r2SCAN meta-GGA predicts that Ti₂N [No. 136] (anti-rutile-type structure, in tension along [100], other stresses relaxed) has a true tensile stress (at 15% tensile strain) of 24.7 GPa, a true tensile stress (at 17.5% tensile strain) of 26.8 GPa, a true tensile stress (at 20% tensile strain) of 28.2 GPa, a true tensile stress (at 22.5% tensile strain) of 29.1 GPa, a true tensile stress (at 25% tensile strain) of 29.8 GPa and a true tensile stress (at 27.5% tensile strain) of 30.0 GPa.

RPBE gives GaSb [No. 216] (under uniaxial strain perpendicular to (100), in-plane lattice parameters fixed) a true tensile stress (at 36% tensile strain) of 10.2 GPa and a true tensile stress (at 39% tensile strain) of 10.0 GPa.

DFT (PBEsol) gives CrSi₂ [No. 180] (C40 crystal, stretched in the [21̄1̄0] direction, cell otherwise free to relax) a true tensile stress (at 15% tensile strain) of 32.1 GPa, a true tensile stress (at 17.5% tensile strain) of 32.5 GPa and a true tensile stress (at 20% tensile strain) of 31.8 GPa.

RPBE predicts that CdS [No. 186] (wurtzite phase, under uniaxial tensile stress in the [0001] direction) has a true tensile stress (at 1% tensile strain) of 0.61 GPa, a true tensile stress (at 2.5% tensile strain) of 1.56 GPa, a true tensile stress (at 5% tensile strain) of 3.14 GPa, a true tensile stress (at 7.5% tensile strain) of 4.63 GPa, a true tensile stress (at 10% tensile strain) of 5.89 GPa and a true tensile stress (at 12.5% tensile strain) of 6.60 GPa.

r2SCAN meta-GGA predicts that SnBaO₃ [No. 221] (cubic perovskite, uniaxial tensile stress along [100], all other stress components zero) (remark: past the first instability in r2SCAN) has a true tensile stress (at 7.5% tensile strain) of 13.2 GPa, a true tensile stress (at 10% tensile strain) of 15.7 GPa, a true tensile stress (at 12.5% tensile strain) of 17.5 GPa, a true tensile stress (at 15% tensile strain) of 18.8 GPa, a true tensile stress (at 17.5% tensile strain) of 19.7 GPa and a true tensile stress (at 20% tensile strain) of 20.1 GPa.

r2SCAN meta-GGA gives GaN [No. 216] (stretched along [100], otherwise unconstrained) a true tensile stress (at 1% tensile strain) of 1.83 GPa, a true tensile stress (at 2.5% tensile strain) of 4.70 GPa, a true tensile stress (at 5% tensile strain) of 9.96 GPa, a true tensile stress (at 7.5% tensile strain) of 15.7 GPa, a true tensile stress (at 10% tensile strain) of 21.8 GPa and a true tensile stress (at 12.5% tensile strain) of 28.1 GPa.

r2SCAN meta-GGA predicts that Ru [No. 225] (under uniaxial strain perpendicular to (111), in-plane lattice parameters fixed) (remark: run without spin, though a magnetic state lies lower at the highest stress) has a true tensile stress (at 1.2% tensile strain) of 7.69 GPa and a true tensile stress (at 3% tensile strain) of 17.9 GPa.

RPBE gives Co [No. 225] (stretched along [111], otherwise unconstrained) (remark: past the first instability in PBEsol) a true tensile stress (at 12.5% tensile strain) of 27.2 GPa, a true tensile stress (at 15% tensile strain) of 29.5 GPa, a true tensile stress (at 17.5% tensile strain) of 31.1 GPa, a true tensile stress (at 20% tensile strain) of 32.0 GPa, a true tensile stress (at 22.5% tensile strain) of 32.4 GPa and a true tensile stress (at 25% tensile strain) of 32.6 GPa.

RPBE predicts that Ga₂O₃ [No. 167] (corundum-type, [101̄0] tensile loading, remaining stresses kept at zero) has a true tensile stress (at 10% tensile strain) of 10.9 GPa.

RPBE gives V [No. 229] (stretched along [111], otherwise unconstrained) (remark: past the first instability in r2SCAN) a true tensile stress (at 27.5% tensile strain) of 26.3 GPa, a true tensile stress (at 30% tensile strain) of 27.9 GPa, a true tensile stress (at 32.5% tensile strain) of 29.2 GPa, a true tensile stress (at 35% tensile strain) of 30.1 GPa, a true tensile stress (at 37.5% tensile strain) of 30.4 GPa and a true tensile stress (at 40% tensile strain) of 29.7 GPa.

r2SCAN meta-GGA predicts that BaTiO3 [P4mm] (tetragonal perovskite structure, in tension along [111], other stresses relaxed) (remark: in r2SCAN the structure is unstable, or nearly so, even before it's strained) has a true tensile stress (at 8.1% tensile strain) of 11.9 GPa.

RPBE predicts that an ordered alloy formed by replacing 1 out of every 16 W atoms with Li in W [No. 229] (W₁₅Li (Pm-3m), neutral cell, [100] uniaxial tension with lateral and shear stresses relaxed) has a true tensile stress (at 15% tensile strain) of 24.1 GPa, a true tensile stress (at 16.2% tensile strain) of 23.8 GPa and a true tensile stress (at 17.5% tensile strain) of 23.0 GPa.

DFT (PBEsol) predicts that BAs [No. 216] (stretched along [211], otherwise unconstrained) has a true tensile stress (at 15% tensile strain) of 30.2 GPa, a true tensile stress (at 17.5% tensile strain) of 30.7 GPa, a true tensile stress (at 18.8% tensile strain) of 30.3 GPa and a true tensile stress (at 20% tensile strain) of 28.2 GPa.

r2SCAN meta-GGA predicts that SiC [No. 216] (stretched along [211], otherwise unconstrained) has a true tensile stress (at 15% tensile strain) of 50.4 GPa, a true tensile stress (at 17.5% tensile strain) of 50.9 GPa, a true tensile stress (at 18.8% tensile strain) of 50.1 GPa and a true tensile stress (at 20% tensile strain) of 47.4 GPa.

RPBE gives NiSi₂ [No. 225] (fluorite structure, uniaxial tension along [100], all other stress components relaxed) a true tensile stress (at 15% tensile strain) of 10.9 GPa, a true tensile stress (at 17.5% tensile strain) of 12.5 GPa, a true tensile stress (at 20% tensile strain) of 14.1 GPa, a true tensile stress (at 22.5% tensile strain) of 15.5 GPa, a true tensile stress (at 25% tensile strain) of 16.6 GPa and a true tensile stress (at 27.5% tensile strain) of 17.7 GPa.

r2SCAN meta-GGA predicts that an ordered alloy with Se on 1 of 16 Cu sites in Cu [Fm-3m] (neutral Cu15Se cell of symmetry Im-3m, in tension along [110], other stresses relaxed) has a true tensile stress (at 1% tensile strain) of 1.13 GPa, a true tensile stress (at 2.5% tensile strain) of 2.49 GPa, a true tensile stress (at 5% tensile strain) of 3.80 GPa, a true tensile stress (at 6.2% tensile strain) of 4.17 GPa, a true tensile stress (at 7.5% tensile strain) of 4.28 GPa and a true tensile stress (at 8.2% tensile strain) of 4.30 GPa.

DFT (PBEsol) gives RuSi [No. 221] (under uniaxial strain perpendicular to (110), in-plane lattice parameters fixed) a true tensile stress (at 1.2% tensile strain) of 4.75 GPa, a true tensile stress (at 3% tensile strain) of 11.3 GPa and a true tensile stress (at 6% tensile strain) of 20.3 GPa.

DFT (PBEsol) predicts that ZnO [No. 186] (wurtzite phase, under uniaxial tensile stress in the [21̄1̄3] direction) has a true tensile stress (at 1% tensile strain) of 1.11 GPa, a true tensile stress (at 2.5% tensile strain) of 2.87 GPa, a true tensile stress (at 5% tensile strain) of 5.87 GPa, a true tensile stress (at 7.5% tensile strain) of 8.88 GPa, a true tensile stress (at 10% tensile strain) of 11.9 GPa and a true tensile stress (at 12.5% tensile strain) of 14.8 GPa.

RPBE gives Al₃Ni [No. 62] (Fe3C-type structure (c < a < b), uniaxial tension along [010]) (remark: past the first instability in r2SCAN) a true tensile stress (at 12.5% tensile strain) of 12.2 GPa, a true tensile stress (at 13.2% tensile strain) of 12.4 GPa, a true tensile stress (at 13.5% tensile strain) of 12.3 GPa, a true tensile stress (at 13.8% tensile strain) of 12.2 GPa, a true tensile stress (at 14.1% tensile strain) of 12.0 GPa and a true tensile stress (at 14.4% tensile strain) of 11.7 GPa.

r2SCAN meta-GGA gives ZnTe [No. 216] (stretched along [100], otherwise unconstrained) (remark: past the first instability in r2SCAN) a true tensile stress (at 45% tensile strain) of 16.8 GPa and a true tensile stress (at 47.5% tensile strain) of 16.2 GPa.

r2SCAN meta-GGA gives MoSi2 [P6222] (C40 structure, in tension along [0001], other stresses relaxed) (remark: treated as a metal, though r2SCAN gives it a small gap; past the first instability in r2SCAN) a true tensile stress (at 30% tensile strain) of 36.1 GPa and a true tensile stress (at 32.5% tensile strain) of 35.2 GPa.

r2SCAN meta-GGA predicts that WC [P-6m2] (WC-type structure, in uniaxial strain normal to (11-20), lateral lattice held) has a true tensile stress (at 36% tensile strain) of 74.8 GPa.

DFT (PBEsol) predicts that AlAs [No. 216] (stretched along [210], otherwise unconstrained) has a true tensile stress (at 15% tensile strain) of 11.8 GPa, a true tensile stress (at 17.5% tensile strain) of 12.9 GPa, a true tensile stress (at 20% tensile strain) of 13.5 GPa, a true tensile stress (at 21% tensile strain) of 13.6 GPa, a true tensile stress (at 21.8% tensile strain) of 13.6 GPa and a true tensile stress (at 22.5% tensile strain) of 13.4 GPa.